{"compound": "Ag2CuBr2Cl", "space_group": "Cmc21", "method": "r2SCAN+rVV10", "Cl 3p PDOS per atom integrated over occupied states": 5.6, "mean energy of the filled chlorine 3p states measured from the valence band edge [eV]": -4.81}
{"compound": "PdV2S5", "space_group": "C2/m", "method": "r²SCAN", "elastic constant C44 [GPa]": 19.8, "elastic constant C55 [GPa]": 1.6, "elastic constant C66 [GPa]": 35.9, "elastic constant C15 [GPa]": -4.9, "elastic constant C25 [GPa]": -1.8, "elastic constant C35 [GPa]": -1.4}